DFT results

r²SCAN+rVV10 on rev-vdW-DF2 geometries predicts that an ordered monolayer of the carboxylic acid C12H24O2 (R-COOH → RCOO* + ½ H2, R = undecyl) on pristine W(110) (remark: this kind of calculation missed its lab check; at one density or more, a carboxylate has bent over, and binds through its carbon too) has a packing density with the lowest energy per molecule (out of 3.54, 4.04 and 4.72) of 3.54 molecules/nm². PBEsol ΔSCF on r²SCAN+rVV10 geometries predicts that a C atom (in C4H13N2Si; bonded to 3 H and N; one of 4 alike) of reacted SiH(NMe2)3 (split into C4H13N2Si (on Al and N) and C2H6N (on Al)) on bare AlN(10-10) (coverage 1.08 per nm²) (remark: not checked against measurements; other products may be lower) has a core-level C 1s binding-energy shift (relative to C bonded to 3 H and N in gaseous SiH(NMe2)3) of -0.25 eV. optB88-vdW//rev-vdW-DF2 predicts that V8C7 (space group P4332) (remark: not checked against measurements) has a harmonic free energy of formation at 200 °C of -0.588 eV/atom, a harmonic free energy of formation at 300 °C of -0.582 eV/atom and a harmonic free energy of formation at 400 °C of -0.577 eV/atom. PBE0-D3(BJ)//ωB97X-D3(BJ) gives gaseous Mo(iPrCp)H2⁻ (quintet, anion of: dihydrido(isopropylcyclopentadienyl)molybdenum) (remark: a ground state's spin is unsure) an electronic energy of the triplet relative to the quintet of 0.15 eV. r²SCAN+rVV10 predicts that WCl5 adsorbed on bare CoSi2(111), ending in a Si-Co-Si trilayer (coverage 0.91 per nm², intact) (remark: not checked against measurements; at best metastable, as a reacted form is lower in r2SCAN+rVV10) has an adsorption energy (negative if bound) of -2.41 eV. DD-PBE0 on HSE06 geometries predicts that a vacancy–hydrogen defect pair (V_N–Hᵢ) in hexagonal BN (at the measured lattice, charge -1, spin 1/2, about Cs symmetry, nucleus: N with 3 B at 1.45 to 1.58 Å, 1.58 Å from the atom with the most spin, mean of 2 alike) has an isotropic ¹⁴N hyperfine coupling a of -2.97 MHz, an axial ¹⁴N hyperfine coupling b (A∥ = a + 2b) of 0.35 MHz, a quadrupole coupling eQVzz/h of ¹⁴N of 0.80 MHz and a net spin on the atom (in its Voronoi cell) of 0.005 electrons. RPBE gives the CsCl-type RuAl(110) / 4 atomic planes of bcc Mo(110) / CsCl-type RuAl(110) junction (bottom layer first, 2, 4 and 2 surface cells matched in that order, strain at most 3.5%, close-packed rows parallel) (remark: the same calculation in r2SCAN missed its lab check; an idealized interface) a work of adhesion (between the Mo and the upper RuAl) of 4.75 J/m². r²SCAN+SOC + Boltzmann transport with a constant mean free path predicts that NaPt₃B (sodium platinum boride) (space group #191) (r2SCAN-optimized geometry) (remark: the same calculation in r2SCAN missed its lab check) has an apparent carrier density from the size of the mean Hall coefficient at 295 K of 15.4 ×10²² cm⁻³ and a Hall mobility at 295 K per nm of mean free path of 0.291 cm²/(V s). ωB97M-V with measured sublimation enthalpies and rev-vdW-DF2's formation energy of the solid gives the reaction Ti(N(CH3)2)2Cl2(g) + 4 SiHCl3(g) → TiSi2(s) + 2 SiCl4(g) + 2 CH3NCH2(g) + 6 HCl(g) (remark: this method missed its lab check) a reaction enthalpy at 298 K of 6.37 eV. r²SCAN+SOC predicts that half-Heusler CaAuBi (r2SCAN-optimized geometry) (remark: without dispersion, so weakly bound layers or chains may lie too far apart) has a product ρλ of resistivity and mean free path (constant mean free path) of 88.8 ×10⁻¹⁶ Ω m². r²SCAN on r²SCAN+rVV10 geometries gives a C atom (bonded to 3 H and N; one of 4 alike) of intact adsorbed SiMe2(NMe2)2 on amorphous Al₂O₃ surface at a coverage of 7.2 OH per nm² (coverage 0.90 × 10¹⁴ cm⁻²) (remark: one small patch, and a learned potential made the glass; the surface is metastable, as it has a lower form) a Bader charge of C (ground state) of 0.24 e, a Bader charge of C (with the core hole, counting its charge) of -0.82 e, an adsorbate's gain of Bader electrons with the core hole (which overstates the charge transfer) of 0.10 and a range of the initial-state C 1s shifts over the like atoms (highest less lowest) of 0.20 eV. r²SCAN-D4//ωB97X-D3(BJ) gives O atom loss from gaseous SOCl₂ to form SCl₂ (remark: not checked against measurements) a bond dissociation energy at 0 K of 4.68 eV.